1. Mo(cyclo[C(CHCH3)CHCHCHCHCH])(PhEt) adsorbed on Mo(321), PhEt: ethylbenzene: rev-vdW-DF2 (remark: close to its periodic image, so may depend on the cell's size) Bader charge on the adsorbate (net) -1.96 e, ΔΦ_ads at an area of 1.67 nm² per adsorbate -0.94 eV, harmonic ν_max of the adsorbate 3088 cm^-1
2. atomic N adsorbed on α-quartz SiO2(0001) with 9.7 geminal silanols per nm², coverage 0.70 per nm²: r²SCAN+rVV10 (remark: at best metastable, as a reacted form is lower in r2SCAN+rVV10) Bader charge on the adsorbate (net, positive for electron loss) 0.00 e, ΔE_vac on adsorption -0.01 eV, absolute value of the Hirshfeld magnetic moment on the adsorbate 2.90 μB
3. SiMe3(NEt2) adsorbed on Ru(0001), with a full layer of H in fcc hollows, coverage 0.99 per nm², intact: r²SCAN+rVV10 (remark: at best metastable, as a reacted form is lower in r2SCAN+rVV10) Bader charge on the adsorbate (net, positive for electron loss) 0.06 e, adsorption-induced work function change -0.46 eV
4. SiMe3(OMe) adsorbed on bare β-Mo2N(001), coverage 0.69 per nm², intact: r²SCAN+rVV10 (remark: the surface is metastable, as it has a lower form) Bader charge on the adsorbate (net, positive for electron loss) -0.09 e, adsorption-induced work function change -0.83 eV
5. CH3C(CH)CH3 adsorbed on the Al-terminated Al3Ti(110) surface: rev-vdW-DF2 Bader charge on the adsorbate (net) -1.24 e, ΔΦ_ads at an area of 1.4 nm² per adsorbate -0.44 eV, harmonic ν_max of the adsorbate 3000 cm^-1
6. PH3 adsorbed on β-Si3N4(0001) with 6.0 OH and 6.0 NH per nm², coverage 0.67 per nm², intact: r²SCAN+rVV10 (remark: the surface is metastable, as it has a lower form) Bader charge on the adsorbate (net, positive for electron loss) 0.04 e, ΔE_vac on adsorption -0.17 eV
7. atomic H adsorbed on Si-terminated C54-TiSi2(111) precovered with 7.3 Cl per nm², 1.36 nm² cell: rev-vdW-DF2 (remark: the surface itself rearranges; the layer has a lower arrangement that the search missed; may include a further rebuilding of the surface) Bader charge on the adsorbate (net) -0.62 e, work function change upon adsorption, ΔΦ 0.10 eV, harmonic ν_max of the adsorbate 1472 cm^-1
8. adsorbed CH2C(O)CHC(CH)O on Pt(111): rev-vdW-DF2 Bader charge on the adsorbate (net) -0.36 e, ΔΦ_ads at an area of 1.29 nm² per adsorbate 0.00 eV, harmonic ν_max of the adsorbate 3088 cm^-1
9. TaF5 adsorbed on fluorinated α-Al2O3(0001), with 15.3 bridging F per nm², coverage 0.73 per nm², intact: r²SCAN+rVV10 Bader charge on the adsorbate (net, positive for electron loss) -0.01 e, ΔE_vac on adsorption 0.00 eV
10. Nb(CH3)3 adsorbed on Si-terminated NbSi2(10-12): rev-vdW-DF2 (remark: the surface itself rearranges) Bader charge on the adsorbate (net) -0.01 e, ΔΦ_ads at an area of 1.53 nm² per adsorbate -0.30 eV, harmonic ν_max of the adsorbate 3011 cm^-1
11. Al(hfac) adsorbed on Ir(111), hfac: hexafluoroacetylacetonate: rev-vdW-DF2 Bader charge on the adsorbate (net) 0.61 e, ΔΦ_ads at an area of 1.61 nm² per adsorbate -0.12 eV, harmonic ν_max of the adsorbate 3043 cm^-1
12. BBB adsorbed on the Si-terminated CoSi2(111) surface: rev-vdW-DF2 (remark: a pose that displaces a surface atom is lower) Bader charge on the adsorbate (net) -1.59 e, ΔΦ_ads at an area of 1.12 nm² per adsorbate 0.02 eV, harmonic ν_max of the adsorbate 1203 cm^-1
13. SF6 on mono-Cl-terminated Si(100)-(2×1), both dimer atoms carrying one Cl each, coverage 0.85 per nm², intact: r²SCAN+rVV10 Bader charge on the adsorbate (net, positive for electron loss) -0.01 e, ΔE_vac on adsorption -0.01 eV
14. PH adsorbed on Al-terminated θ-CuAl2(001): rev-vdW-DF2 Bader charge on the adsorbate (net) -1.43 e, ΔΦ_ads at an area of 1.46 nm² per adsorbate -0.07 eV, harmonic ν_max of the adsorbate 2252 cm^-1
15. AlMe2(OiPr) adsorbed on bare cubic TaN(100), distorted, coverage 0.65 per nm², intact: r²SCAN+rVV10 (remark: the thin slab distorts; the surface is metastable, as it has a lower form) Bader charge on the adsorbate (net, positive for electron loss) 0.09 e, adsorption-induced work function change -0.25 eV
16. Si-terminated MoSi2(10-11) slab (hexagonal bulk structure) with SiBr2N(CH3)2 adsorbed: rev-vdW-DF2 Bader charge on the adsorbate (net) -0.50 e, ΔΦ_ads at an area of 1.07 nm² per adsorbate -0.38 eV, harmonic ν_max of the adsorbate 3051 cm^-1